DFT results

crystal	space group	functional	result
CuMg2WO6	P1	r2SCAN	hole effective mass at 20° from the normal to the ac plane 0.79 m_0; valence-band hole effective mass at an angle of 8° to a 2.8 m_0
CrAt3	R-3	r2SCAN+rVV10	ab-plane hole mass 0.96 m_0; mh* along c 1.7 m_0
C15H16N2	P-1	r2SCAN+rVV10	effective mass of holes at an angle of 10° to [10−1] 1.6 m_0; effective mass of holes at an angle of 26° to [101] 7.9 m_0; hole effective mass at 17° from the normal to the ac plane 11 m_0
C10H8CoN8O2	P-1	r2SCAN+rVV10	effective mass of holes at an angle of 2° to [011] 2.1 m_0; effective mass of holes at an angle of 8° to [01−1] 12 m_0
Li4PrEr3Te8	R-3m	r2SCAN+rVV10	ab-plane hole mass 1.1 m_0; mh* along c 0.30 m_0
C5H6AgN3O2	Fdd2	r2SCAN+rVV10	mh* along c 4.6 m_0; a-axis hole effective mass 7.2 m_0
LaHfO2N	I2_12_12_1	r2SCAN	a-axis hole effective mass 0.74 m_0; effective hole mass parallel to b 1.4 m_0; mh* along c 5.5 m_0
Sr2GeI6	R-3m	r2SCAN+rVV10	ab-plane hole mass 1.0 m_0
ZnVTeO6	C2/c	r2SCAN	effective hole mass parallel to b 4.0 m_0; valence-band hole effective mass at an angle of 8° to a 12 m_0; mh at 8° to the (001) plane normal 14 m_0
Ga2Te2S	Imm2	r2SCAN+rVV10	a-axis hole effective mass 0.29 m_0; mh* along c 0.84 m_0; effective hole mass parallel to b 3.4 m_0
monoclinic NaN3	-	r2SCAN	effective hole mass parallel to b 1.9 m_0; effective mass of holes at an angle of 15° to [101] 3.0 m_0; effective mass of holes at an angle of 5° to [10−1] 9.1 m_0
Na2SrMnBr8	P2/m	r2SCAN+U+rVV10	effective mass of holes at an angle of 20° to [101] 0.59 m_0; effective hole mass parallel to b 1.2 m_0; effective mass of holes at an angle of 12° to [10−1] 2.6 m_0